Simulation summary

Remeika phase Ca3Ir4Sn13 by r2SCAN => shear modulus μ 34.1 GPa, Young modulus 90.3 GPa, Poisson ratio 0.32, ρ 8.68 g/cm3, bulk modulus of elasticity 85.7 GPa, universal elastic anisotropy (AU) 0.76
YPSe3S (P-1) by r2SCAN+rVV10 => shear modulus μ 11.7 GPa, Young modulus 29.2 GPa, Poisson ratio 0.25, ρ 4.04 g/cm3, bulk modulus of elasticity 16.3 GPa, universal elastic anisotropy (AU) 3.1
Ca3Ni4Al7 (C2/m) by r2SCAN => shear modulus μ 45.0 GPa, Young modulus 115 GPa, Poisson ratio 0.27, ρ 3.77 g/cm3, bulk modulus of elasticity 83.6 GPa, universal elastic anisotropy (AU) 0.54
LuMnO3 (Pnma) by r2SCAN+U => shear modulus μ 77.4 GPa, Young modulus 203 GPa, Poisson ratio 0.31, ρ 8.38 g/cm3, bulk modulus of elasticity 181 GPa, universal elastic anisotropy (AU) 0.27
V3MnRu4 (R-3m) by r2SCAN => shear modulus μ 115 GPa, Young modulus 298 GPa, Poisson ratio 0.30, ρ 9.47 g/cm3, bulk modulus of elasticity 251 GPa, universal elastic anisotropy (AU) 0.02
Cs2KCuF6 double perovskite by r2SCAN => shear modulus μ 20.4 GPa, Young modulus 52.5 GPa, Poisson ratio 0.29, ρ 4.47 g/cm3, bulk modulus of elasticity 41.0 GPa, universal elastic anisotropy (AU) 0.31
BaPdZn2 (Cmcm) by r2SCAN => shear modulus μ 20.4 GPa, Young modulus 53.6 GPa, Poisson ratio 0.31, ρ 6.63 g/cm3, bulk modulus of elasticity 47.0 GPa, universal elastic anisotropy (AU) 0.76
CrPS4 (C2/m) by r2SCAN+rVV10 => shear modulus μ 21.1 GPa, Young modulus 52.0 GPa, Poisson ratio 0.23, ρ 2.89 g/cm3, bulk modulus of elasticity 25.2 GPa, universal elastic anisotropy (AU) 4.1 [observed: CrPS4 (C2): density = 2.88 g/cm³ (directly measured density)]
Ca5CoO6 (C2/m) by r2SCAN+U => shear modulus μ 75.1 GPa, Young modulus 188 GPa, Poisson ratio 0.25, ρ 3.77 g/cm3, bulk modulus of elasticity 125 GPa, universal elastic anisotropy (AU) 0.02
Ba2Rh5Si4 (Fmmm) by r2SCAN => shear modulus μ 48.3 GPa, Young modulus 127 GPa, Poisson ratio 0.32, ρ 7.22 g/cm3, bulk modulus of elasticity 113 GPa, universal elastic anisotropy (AU) 1.1
BaGdCuTe3 (Cmcm) by r2SCAN+rVV10 => shear modulus μ 20.1 GPa, Young modulus 51.9 GPa, Poisson ratio 0.29, ρ 6.57 g/cm3, bulk modulus of elasticity 40.9 GPa, universal elastic anisotropy (AU) 2.0
Ca2Ag7Al3 (P2/m) by r2SCAN => shear modulus μ 34.7 GPa, Young modulus 90.7 GPa, Poisson ratio 0.31, ρ 6.40 g/cm3, bulk modulus of elasticity 77.4 GPa, universal elastic anisotropy (AU) 0.12
La2MgAu4Zn3 (P-4m2) by r2SCAN => shear modulus μ 16.2 GPa, Young modulus 45.8 GPa, Poisson ratio 0.41, ρ 10.1 g/cm3, bulk modulus of elasticity 84.4 GPa, universal elastic anisotropy (AU) 1.2
AlGeSe (R-3m) by r2SCAN+rVV10 => shear modulus μ 23.0 GPa, Young modulus 57.3 GPa, Poisson ratio 0.25, ρ 4.08 g/cm3, bulk modulus of elasticity 32.6 GPa, universal elastic anisotropy (AU) 2.4
Sr2Mn2CuAs2O2 (I-4m2) by r2SCAN => shear modulus μ 56.4 GPa, Young modulus 137 GPa, Poisson ratio 0.21, ρ 5.75 g/cm3, bulk modulus of elasticity 75.5 GPa, universal elastic anisotropy (AU) 0.37
GdFe2Si2 (I4/mmm) by r2SCAN => shear modulus μ 74.6 GPa, Young modulus 187 GPa, Poisson ratio 0.25, ρ 6.84 g/cm3, bulk modulus of elasticity 126 GPa, universal elastic anisotropy (AU) 0.35
Ba2Pt6CuSi (R-3m) by r2SCAN => shear modulus μ 36.0 GPa, Young modulus 98.2 GPa, Poisson ratio 0.37, ρ 12.3 g/cm3, bulk modulus of elasticity 122 GPa, universal elastic anisotropy (AU) 0.54
Zr2TaC2 (C2/c) by r2SCAN => shear modulus μ 130 GPa, Young modulus 317 GPa, Poisson ratio 0.22, ρ 8.71 g/cm3, bulk modulus of elasticity 188 GPa, universal elastic anisotropy (AU) 0.34
LaIr2Si2N (I4/mmm) by r2SCAN => shear modulus μ 98.8 GPa, Young modulus 255 GPa, Poisson ratio 0.29, ρ 10.3 g/cm3, bulk modulus of elasticity 201 GPa, universal elastic anisotropy (AU) 0.27
CaTaRu2 (P4/mmm) by r2SCAN => shear modulus μ 73.0 GPa, Young modulus 186 GPa, Poisson ratio 0.28, ρ 10 g/cm3, bulk modulus of elasticity 134 GPa, universal elastic anisotropy (AU) 0.33
YRuB2 (Pnma) by r2SCAN => shear modulus μ 115 GPa, Young modulus 288 GPa, Poisson ratio 0.25, ρ 7.06 g/cm3, bulk modulus of elasticity 191 GPa, universal elastic anisotropy (AU) 0.16
Ca5TiSn4(BO3)10 (P-1) by r2SCAN => shear modulus μ 64.3 GPa, Young modulus 165 GPa, Poisson ratio 0.29, ρ 3.99 g/cm3, bulk modulus of elasticity 122 GPa, universal elastic anisotropy (AU) 1.3
Zr2RuRh (P4/mmm) by r2SCAN => shear modulus μ 48.5 GPa, Young modulus 134 GPa, Poisson ratio 0.38, ρ 9.18 g/cm3, bulk modulus of elasticity 182 GPa, universal elastic anisotropy (AU) 0.46
Ca2AuZn (Amm2) by r2SCAN => shear modulus μ 17.1 GPa, Young modulus 45.2 GPa, Poisson ratio 0.33, ρ 5.54 g/cm3, bulk modulus of elasticity 42.6 GPa, universal elastic anisotropy (AU) 0.32